Calculated properties

Formula; Symmetry; Method; Result
CrWO₄; P2₁/c; r2SCAN+U; "shear modulus 122 GPa; Young's modulus 314 GPa"
Co₂Ru; Cmcm; r2SCAN; formation energy 0.19 eV/atom